Calculated properties

monoclinic MnNiS4 [C2/m, No. 12] | r²SCAN+rVV10 | one-dimensional rms displacement of Ni atoms at 298 K 0.086 Å | one-dimensional rms displacement of Mn atoms at 298 K 0.090 Å | one-dimensional rms displacement of S atoms at 298 K 0.094 Å
L12 CuPd3 | r2SCAN meta-GGA | one-dimensional rms displacement of Pd atoms at 298 K 0.076 Å | one-dimensional rms displacement of Cu atoms at 298 K 0.084 Å
monoclinic Fe2F5·2H2O [C2/c, No. 15] | r²SCAN+U | one-dimensional rms displacement of Fe atoms at 298 K 0.090 Å | one-dimensional rms displacement of O atoms at 298 K 0.155 Å | one-dimensional rms displacement of H atoms at 298 K 0.197 Å | one-dimensional rms displacement of F atoms at 298 K 0.126 Å
tetragonal MgCaSe2 [P4/mmm, No. 123] | r2SCAN meta-GGA | one-dimensional rms displacement of Ca atoms at 298 K 0.091 Å | one-dimensional rms displacement of Mg atoms at 298 K 0.139 Å | one-dimensional rms displacement of Se atoms at 298 K 0.104 Å
monoclinic InYS3 [P2_1/m, No. 11] | r²SCAN+rVV10 | one-dimensional rms displacement of Y atoms at 298 K 0.107 Å | one-dimensional rms displacement of In atoms at 298 K 0.128 Å | one-dimensional rms displacement of S atoms at 298 K 0.123 Å
orthorhombic CsPr(SO4)2 (cesium praseodymium sulfate) [Pnna, No. 52] | r2SCAN meta-GGA | one-dimensional rms displacement of Cs atoms at 298 K 0.137 Å | one-dimensional rms displacement of Pr atoms at 298 K 0.104 Å | one-dimensional rms displacement of S atoms at 298 K 0.100 Å | one-dimensional rms displacement of O atoms at 298 K 0.124 Å
tetragonal LaNbO4 (lanthanum niobate) [I4_1/a, No. 88] | r2SCAN meta-GGA | one-dimensional rms displacement of La atoms at 298 K 0.080 Å | one-dimensional rms displacement of Nb atoms at 298 K 0.088 Å | one-dimensional rms displacement of O atoms at 298 K 0.109 Å
monoclinic La2CaF8 [C2/m, No. 12] | r2SCAN meta-GGA | one-dimensional rms displacement of Ca atoms at 298 K 0.089 Å | one-dimensional rms displacement of La atoms at 298 K 0.079 Å | one-dimensional rms displacement of F atoms at 298 K 0.110 Å
cubic Ti3MgN [Pm-3m, No. 221] | r2SCAN meta-GGA | one-dimensional rms displacement of Mg atoms at 298 K 0.075 Å | one-dimensional rms displacement of Ti atoms at 298 K 0.072 Å | one-dimensional rms displacement of N atoms at 298 K 0.069 Å
tetragonal CuBO4H4Cl [P4/n, No. 85] | r2SCAN meta-GGA | one-dimensional rms displacement of Cu atoms at 298 K 0.103 Å | one-dimensional rms displacement of H atoms at 298 K 0.168 Å | one-dimensional rms displacement of B atoms at 298 K 0.096 Å | one-dimensional rms displacement of O atoms at 298 K 0.108 Å | one-dimensional rms displacement of Cl atoms at 298 K 0.128 Å
tetragonal EuClF (europium fluorochloride) [P4/nmm, No. 129] | r2SCAN meta-GGA | one-dimensional rms displacement of Eu atoms at 298 K 0.093 Å | one-dimensional rms displacement of Cl atoms at 298 K 0.109 Å | one-dimensional rms displacement of F atoms at 298 K 0.103 Å
hexagonal VNb4S8 [P6_3/mmc, No. 194] | r2SCAN meta-GGA | one-dimensional rms displacement of Nb atoms at 298 K 0.061 Å | one-dimensional rms displacement of V atoms at 298 K 0.068 Å | one-dimensional rms displacement of S atoms at 298 K 0.070 Å
monoclinic CrNbO4 (chromium niobate) [C2/m, No. 12] | r²SCAN+U | one-dimensional rms displacement of Cr atoms at 298 K 0.058 Å | one-dimensional rms displacement of Nb atoms at 298 K 0.056 Å | one-dimensional rms displacement of O atoms at 298 K 0.079 Å
vacancy-ordered double perovskite cesium tin(IV) chloride | r²SCAN+rVV10 | one-dimensional rms displacement of Cs atoms at 298 K 0.157 Å | one-dimensional rms displacement of Sn atoms at 298 K 0.130 Å | one-dimensional rms displacement of Cl atoms at 298 K 0.156 Å
fluoride garnet Na1.5Li1.5InF6 | r2SCAN meta-GGA | one-dimensional rms displacement of Na atoms at 298 K 0.135 Å | one-dimensional rms displacement of Li atoms at 298 K 0.124 Å | one-dimensional rms displacement of In atoms at 298 K 0.099 Å | one-dimensional rms displacement of F atoms at 298 K 0.128 Å
calcite-type ferric borate | r²SCAN+U | one-dimensional rms displacement of Fe atoms at 298 K 0.061 Å | one-dimensional rms displacement of B atoms at 298 K 0.064 Å | one-dimensional rms displacement of O atoms at 298 K 0.069 Å
zircon-type erbium orthovanadate | r2SCAN meta-GGA | one-dimensional rms displacement of Er atoms at 298 K 0.067 Å | one-dimensional rms displacement of V atoms at 298 K 0.065 Å | one-dimensional rms displacement of O atoms at 298 K 0.094 Å
monoclinic Lu2Ti2O7 (lutetium titanate) [C2/m, No. 12] | r2SCAN meta-GGA | one-dimensional rms displacement of Lu atoms at 298 K 0.076 Å | one-dimensional rms displacement of Ti atoms at 298 K 0.078 Å | one-dimensional rms displacement of O atoms at 298 K 0.102 Å
monoclinic CdCu2GeTe2Se2 [C2, No. 5] | r²SCAN+rVV10 | one-dimensional rms displacement of Cu atoms at 298 K 0.137 Å | one-dimensional rms displacement of Cd atoms at 298 K 0.135 Å | one-dimensional rms displacement of Ge atoms at 298 K 0.102 Å | one-dimensional rms displacement of Te atoms at 298 K 0.110 Å | one-dimensional rms displacement of Se atoms at 298 K 0.110 Å
monoclinic SnCa2O2S2 [C2/m, No. 12] | r2SCAN meta-GGA | one-dimensional rms displacement of Ca atoms at 298 K 0.104 Å | one-dimensional rms displacement of Sn atoms at 298 K 0.089 Å | one-dimensional rms displacement of O atoms at 298 K 0.097 Å | one-dimensional rms displacement of S atoms at 298 K 0.108 Å
monoclinic BaSiP2 [C2/c, No. 15] | r²SCAN+rVV10 | one-dimensional rms displacement of Ba atoms at 298 K 0.117 Å | one-dimensional rms displacement of Si atoms at 298 K 0.085 Å | one-dimensional rms displacement of P atoms at 298 K 0.101 Å
MnGaAlSe4 [I-4] | r²SCAN+rVV10 | one-dimensional rms displacement of Mn atoms at 298 K 0.117 Å | one-dimensional rms displacement of Ga atoms at 298 K 0.103 Å | one-dimensional rms displacement of Al atoms at 298 K 0.106 Å | one-dimensional rms displacement of Se atoms at 298 K 0.106 Å
olivine-type Mn2SiS4 [Pnma, No. 62] | r2SCAN meta-GGA | one-dimensional rms displacement of Mn atoms at 298 K 0.112 Å | one-dimensional rms displacement of Si atoms at 298 K 0.086 Å | one-dimensional rms displacement of S atoms at 298 K 0.094 Å
orthorhombic Ba4B2ON4 [Cmce, No. 64] | r2SCAN meta-GGA | one-dimensional rms displacement of Ba atoms at 298 K 0.107 Å | one-dimensional rms displacement of B atoms at 298 K 0.104 Å | one-dimensional rms displacement of O atoms at 298 K 0.112 Å | one-dimensional rms displacement of N atoms at 298 K 0.136 Å